## Au 6-mer on Si(111) with a complete CH₃ termination of one CH₃ on every top Si atom, lowest form found, unreacted with the surface
rev-vdW-DF2 results
remark: the same calculation in r2SCAN+rVV10 missed its lab check; may include a change of the surface itself
cluster binding energy per atom vs. separated adatoms on the surface (positive = bound): 1.66 eV

## 6-atom Ir cluster on TiN(111), with a full layer of O in the places of the next N, and H on one O in three, lowest form found, unreacted with the surface
RPBE results
remark: the same calculation in r2SCAN+rVV10 missed its lab check; a larger cell may hold a lower, longer shape; rests on an intact structure that is metastable against reacting with the surface; a cluster changed between flat and heaped in this method; an idealized termination; the flat form isn't level
cluster binding energy per atom vs. separated adatoms on the surface (positive = bound): 3.25 eV
energy required to detach a single atom from the cluster onto the bare surface as an isolated adatom: 4.83 eV
E/atom above the bulk metal: 2.52 eV
binding energy per atom relative to free atoms (positive = bound): 4.01 eV
E_frag (3 + 3 atoms, fragments adsorbed): 5.29 eV